Simulation summary

Within DFT-PBE, Cu substituting for Zn in Mg2CdZnO4 [P4mm] (1 in 4) is found to have a M$_{tot}$ per cell of 1 μ_B and a largest local magnetic moment (spin contribution) of 0.530 μ_B.